DFT results

A (010)-oriented surface of TaNbWC3 [Imm2] (film thickness 4.4 Å) was studied in WC (remark: doubtful: it includes the strain energy of another functional's geometry), where its surface energy per unit area equals 1.80 J/m2.

A (10-10)-oriented surface of C14 Mg2Y (film thickness 10.4 Å) was studied in r²SCAN (remark: doubtful: it includes the strain energy of another functional's geometry), where its surface energy per unit area equals 0.99 J/m2.

Within PW91, a (11-20)-oriented surface of AlBN2 [P3m1] (film thickness 4.3 Å) (remark: doubtful: it includes the strain energy of another functional's geometry) is found to have a surface energy per unit area of 1.65 J/m2.

A (001)-oriented surface of LaNiSi2 [Cmcm] (film thickness 4.1 Å) was studied in GGA-PBEsol, where its surface energy per unit area equals 1.55 J/m2.

Within GGA-PBEsol, a (010)-oriented surface of FeNiB2 [Pmc2_1] (film thickness 3.9 Å) (remark: doubtful) is found to have a surface energy per unit area of 3.08 J/m2.

A (11-20)-oriented surface of ZrMoN2 [P-6m2] (film thickness 7.5 Å) was studied in GGA-PBE (remark: doubtful: it includes the strain energy of another functional's geometry), where its surface energy per unit area equals 1.53 J/m2.

Within GGA-PBEsol, a (101)-oriented surface of β-copper(I) tetraiodomercurate(II) [I-42m] (film thickness 16.2 Å) is found to have a surface energy per unit area of 0.13 J/m2.

A (11-20)-oriented surface of AgInAsI [R3m] (film thickness 6.5 Å) was studied in GGA-PBE (remark: doubtful: it includes the strain energy of another functional's geometry), where its surface energy per unit area equals 0.22 J/m2.

Within PET-OMat-S (machine-learned potential), a (110)-oriented surface of rock salt zirconium nitride (film thickness 6.4 Å) is found to have a surface energy per unit area of 2.31 J/m2.

A (001)-oriented surface of PdAl [P2_13] (film thickness 4.9 Å) was studied in GGA-PBEsol (remark: doubtful: it includes the strain energy of another functional's geometry), where its surface energy per unit area equals 1.64 J/m2.

The (111) surface of AuIn2 [Fm-3m] (3.8 Å film) was studied in PBE+D3(BJ) (remark: doubtful: it includes the strain energy of another functional's geometry), where its surface energy per unit area equals 0.78 J/m2.

Within PW91, a (110)-oriented surface of bcc indium (film thickness 10.5 Å) (remark: doubtful: it includes the strain energy of another functional's geometry) is found to have a surface energy per unit area of 0.25 J/m2. In the lab, In (I4/mmm) shows a mean surface energy of 0.63 J/m² (generally measured just below the melting point).

Within PBE+D3, a (100)-oriented surface of matlockite-type barium hydride chloride (film thickness 8.8 Å) (remark: doubtful: it includes the strain energy of another functional's geometry) is found to have a surface energy per unit area of 0.56 J/m2.

A (110)-oriented surface of TiCrN2 [P4/mmm] (film thickness 8.3 Å) was studied in GGA-PBE (remark: doubtful: it includes the strain energy of another functional's geometry), where its surface energy per unit area equals 1.12 J/m2.

Within PW91, a (100)-oriented surface of ordered NbAs0.5P0.5 [Imm2] (film thickness 5.0 Å) (remark: doubtful: it includes the strain energy of another functional's geometry) is found to have a surface energy per unit area of 2.39 J/m2.

The (001) surface of NbS2 [I41/amd] (9.5 Å film) was studied in GGA-PBEsol, where its surface energy per unit area equals 0.60 J/m2.

Within GGA-PBEsol, the (010) surface of VSn2 [Fddd] (4.7 Å film) is found to have a surface energy per unit area of 0.97 J/m2.

A (110)-oriented surface of YPbPS [P4/mmm] (film thickness 11.6 Å) was studied in PET-OMat-S (machine-learned potential), where its surface energy per unit area equals 0.38 J/m2.

Within GGA-PBE, a (100)-oriented surface of palladium diphosphide [C2/c] (film thickness 11.8 Å) is found to have a surface energy per unit area of 0.94 J/m2.

A (0001)-oriented surface of trigonal yttrium oxyfluoride (film thickness 6.3 Å) was studied in revPBE (remark: doubtful: it includes the strain energy of another functional's geometry), where its surface energy per unit area equals 0.72 J/m2.

Within GGA-PBEsol, a (11-20)-oriented surface of Pb4SnTe5 [R-3m] (film thickness 9.1 Å) is found to have a surface energy per unit area of 0.33 J/m2.

Within GGA-PBEsol, a (11-20)-oriented surface of CoPd [P-6m2] (film thickness 5.3 Å) is found to have a surface energy per unit area of 2.13 J/m2.

The (001) surface of Ni [Fm-3m] (5.3 Å film) was studied in r²SCAN, where its surface energy per unit area equals 2.60 J/m2. In experiments on Ni (Fm-3m), the mean surface energy is 2.28 J/m².

A (11-20)-oriented surface of Ta2BP [R-3m] (film thickness 6.7 Å) was studied in GGA-PBEsol, where its surface energy per unit area equals 2.73 J/m2.